Computed values

H3PO4 attack on an InCl2(H2O)-NHIn(OH)2(H2O) cluster representing InN with In–N bond rupture in aqueous medium, 3 further explicit waters, etchant at 1 mol/L, a path on which the metal first binds the new group by ωB97M-V/SMD//B3LYP-D4 (remark: this method missed its lab check; includes the metal's uptake of water; the metal may hold too few waters; forms with a further bridge, which can be much lower, were left out) → relative electronic energy of the pre-reactive complex (separated reactants set to zero) -148.5 kJ mol⁻¹, E_el(TS1, In-O formation) − E_el(separated reactants) -132.7 kJ mol⁻¹, electronic energy change from the separated reactants to the first intermediate (metal bearing a new group other than water, bond still intact) -168.6 kJ mol⁻¹, electronic energy of the second transition state (formation of the In–O bond) with respect to the isolated reactants -157.8 kJ mol⁻¹, electronic energy of the second intermediate (bond intact, new non-water ligand on the metal) relative to separated reactants -165.6 kJ mol⁻¹, electronic energy of the third transition state relative to the separated reactants (In-N breaks, In-O breaks and H transfer) -91.1 kJ/mol
the aqueous cleavage of the Si-N bond of Si(OH)3-NHSi(OH)3 (a cluster model of silicon nitride) by HF2⁻ with NH4⁺, 3 further explicit waters, etchant at 1 mol/L, its parts already together, associative path by ωB97M-V/SMD//B3LYP-D4 (remark: this method missed its lab check) → relative electronic energy of the pre-reactive complex (separated reactants set to zero) -65.1 kJ mol⁻¹, E_el(TS1, Si-F formation) − E_el(separated reactants) -33.9 kJ mol⁻¹, electronic energy of the first intermediate (adduct) relative to the separated reactants -57.8 kJ mol⁻¹, E_el(TS2, H transfer) − E_el(separated reactants) -42.4 kJ mol⁻¹, electronic energy of the second reaction intermediate (adduct) measured from the reactants at infinite separation -102.8 kJ mol⁻¹, ΔE(TS3, Si–N cleavage) relative to isolated reactants -86.7 kJ mol⁻¹
the aqueous cleavage of the Sn-O bond of Sn(CH3)(OH)2-OSn(OH)2CH3 (a cluster model of a tin-oxo resist) by HF2⁻, 3 further explicit waters, etchant at 1 mol/L, a path on which the metal first binds the new group by ωB97M-V/SMD//B3LYP-D4 (remark: this method missed its lab check; includes the metal's uptake of water; the metal may hold too few waters; forms with a further bridge, which can be much lower, were left out) → relative electronic energy of the pre-reactive complex (separated reactants set to zero) -87.7 kJ mol⁻¹, ΔE_el(separated reactants → TS1, Sn–F formation + H transfer) -73.5 kJ mol⁻¹, electronic energy of the second transition state (formation of the Sn–F bond) with respect to the isolated reactants -91.5 kJ mol⁻¹, ΔE(TS3, Sn–O cleavage) relative to isolated reactants -112.7 kJ mol⁻¹
HF-induced Ge-Ge bond breaking in Ge(GeH3)(OH)2-GeH3 (a germanium cluster model) in water, 4 further explicit waters, etchant at 1 mol/L, associative path by ωB97M-V/SMD//B3LYP-D4 (remark: this method missed its lab check) → relative electronic energy of the pre-reactive complex (separated reactants set to zero) -49.2 kJ mol⁻¹, TS1 electronic energy relative to infinitely separated reactants (Ge-F bond forming, 2 H transfers) -12.7 kJ mol⁻¹, electronic energy of the first intermediate (adduct) relative to the separated reactants -19.5 kJ mol⁻¹, electronic energy at the second saddle point (breaking Ge···Ge bond) with the separated reactants taken as zero 57.8 kJ mol⁻¹, INT2 electronic energy relative to infinitely separated reactants (bond broken, new substituent on the central atom) 56.9 kJ mol⁻¹, electronic energy of the third saddle point (H transfer) relative to the separated-reactant limit 66.0 kJ mol⁻¹